At the rev-vdW-DF2 level, Si-terminated C49-TiSi₂(021) with one Ti atom 1.3 Å below the surface replaced by Mg (a < c < b axis convention, Mg leaves the site on relaxation) (remark: the real surface would probably be partly covered by its own adatoms) shows a h_Mg above the clean-surface top atomic plane of -0.46 Å, an off-site relaxation distance of magnesium of 0.85 Å, a d_min(Mg–Si) of 2.67 Å, a d_min(Mg–Ti) of 3.18 Å, a partial charge on Mg from Bader analysis of 1.49 e and a greatest distance moved by a host atom of 0.31 Å.